{"formula": "NbV2TiO8", "sg": "Cmmm", "case": "biaxially strained by -1.5% in the (001) plane", "xc": "DFT-PBE", "magnetic moment [Bohr magnetons per atom]": 0.25}
{"formula": "FeZr2Se2S2", "sg": "Cm", "case": "biaxially strained by -1% in the (001) plane", "xc": "DFT-PBE", "magnetic moment [Bohr magnetons per atom]": 0.29}
{"formula": "PtMnSr2O6", "sg": "P4/mmm", "xc": "LDA (VWN)", "magnetic moment [Bohr magnetons per atom]": 0.30}
{"formula": "Fe2Ta3Ge", "sg": "Fd-3m", "xc": "DFT-PBE", "magnetic moment [Bohr magnetons per atom]": 0.17}
{"formula": "gamma′-GaNi3", "xc": "DFT (LDA)", "magnetic moment [Bohr magnetons per atom]": 0.15, "observed": "GaNi3 (Pm-3m): saturation moment per atom 0.029 μB (doped with 0.1 at.% Fe; printed per Fe atom, magnetization)"}
{"formula": "CuCoMn2Ge2", "sg": "P-6m2", "xc": "DFT-PBE", "magnetic moment [Bohr magnetons per atom]": 0.94}
{"formula": "PdCo5", "sg": "R32", "case": "under uniaxial strain of -1% in the [1-100] direction", "xc": "BLYP", "magnetic moment [Bohr magnetons per atom]": 1.43}
{"formula": "Ce2O2S", "sg": "P-3m1", "xc": "DFT-PBE", "magnetic moment [Bohr magnetons per atom]": 0.40}
{"formula": "Ni2Cu", "sg": "Fm-3m", "case": "at 20 GPa", "xc": "PW91", "magnetic moment [Bohr magnetons per atom]": 0.31}
{"formula": "ReSnSe4", "sg": "P3m1", "case": "under 0.5 GPa pressure", "xc": "rev-vdW-DF2", "magnetic moment [Bohr magnetons per atom]": 0.14}
{"formula": "AuMn", "sg": "C2/m", "case": "biaxially strained by -1.5% in the (100) plane", "xc": "DFT-PBE", "magnetic moment [Bohr magnetons per atom]": 0.00}
{"formula": "VTeSe", "case": "two-dimensional structure", "xc": "DFT-PBEsol", "magnetic moment [Bohr magnetons per atom]": 0.28}
{"formula": "MnRhCd2", "sg": "Fm-3m", "case": "at 3 GPa", "xc": "DFT-PBE", "magnetic moment [Bohr magnetons per atom]": 0.91}
{"formula": "VWS4", "sg": "P-6m2", "xc": "PBE+D3(BJ)", "magnetic moment [Bohr magnetons per atom]": 0.13}
{"formula": "MnLi2O2", "sg": "Immm", "xc": "DFT-PBEsol", "remark": "not the ground state; doubtful: the run may have ended in a false, metastable or unconverged electronic or spin state", "magnetic moment [Bohr magnetons per atom]": 0.60}
{"formula": "CrN", "sg": "I4/mmm", "case": "under biaxial strain of +2.4% in the (001) plane, other dimensions fixed", "xc": "PW91", "magnetic moment [Bohr magnetons per atom]": 0.00}